Computed values

| Compound | Symmetry | Theory | Remark | Formation energy referenced to the P21/m phases of ZrTe3 and TiTe3 [meV per atom] |
|---|---|---|---|---|
| ZrTi3Te12 | Cm | DFT-LDA | doubtful: it includes the strain energy of another functional's geometry | 6.580 |
| Zr3TiTe12 | Cm | r²SCAN | doubtful: it includes the strain energy of another functional's geometry | 5.450 |